First-principles data

r²SCAN+rVV10 run on amorphous Nb2O5 network, reaction Nb-O + HBr → Nb-Br + H-O of one molecule with one Nb-O bond, at one 2.15 Å bond picked for a low product, with the attacked Nb bonded to 6 O, and the leaving O to 3 Nb at angles of 100° and 103° to the bond, before the molecule comes (remark: a learned potential made the glass) finished: Bader effective charge of the Nb being attacked = 2.82 e, Bader charge on the leaving O atom = -1.20 e